Calculated properties

Formula	Symmetry	System	Theory	Remark	Result
Ge2Pt3	Cmcm	-	r2SCAN meta-GGA	not checked against measurements; the lattice has imaginary phonons at 295 K in one or more functionals	ballistic conductance per unit area across the (001) plane 0.518 ×10¹⁵ S/m²; ballistic conductance per unit area across the (100) plane 0.737 ×10¹⁵ S/m²; ballistic conductance per unit area across the (010) plane 0.494 ×10¹⁵ S/m²; ballistic conductance per unit area across the (110) plane 0.718 ×10¹⁵ S/m²; ballistic conductance per unit area across the (101) plane 0.691 ×10¹⁵ S/m²; ballistic conductance per unit area across the (011) plane 0.509 ×10¹⁵ S/m²
Li2Sn5	P4/mbm	r2SCAN structure	DFT (PBEsol)	-	ballistic conductance per unit area across the (001) plane 0.698 ×10¹⁵ S/m²; ballistic conductance per unit area across the (100) plane 0.741 ×10¹⁵ S/m²; ballistic conductance per unit area across the (110) plane 0.679 ×10¹⁵ S/m²; ballistic conductance per unit area across the (101) plane 0.724 ×10¹⁵ S/m²; ballistic conductance per unit area across the (111) plane 0.749 ×10¹⁵ S/m²
WPt2	Immm	-	TASK	not checked against measurements	ballistic conductance per unit area across the (111) plane 1.03 ×10¹⁵ S/m²; average Sharvin conductance per unit area over all plane orientations 0.842 ×10¹⁵ S/m²
Au2Ca	Imma	-	RPBE	not checked against measurements	ballistic conductance per unit area across the (111) plane 0.493 ×10¹⁵ S/m²; average Sharvin conductance per unit area over all plane orientations 0.465 ×10¹⁵ S/m²
Ca2CdPt2	Immm	-	LAK	not checked against measurements	ballistic conductance per unit area across the (001) plane 0.360 ×10¹⁵ S/m²; ballistic conductance per unit area across the (100) plane 0.563 ×10¹⁵ S/m²; ballistic conductance per unit area across the (010) plane 0.537 ×10¹⁵ S/m²; ballistic conductance per unit area across the (110) plane 0.569 ×10¹⁵ S/m²; ballistic conductance per unit area across the (101) plane 0.559 ×10¹⁵ S/m²; ballistic conductance per unit area across the (011) plane 0.500 ×10¹⁵ S/m²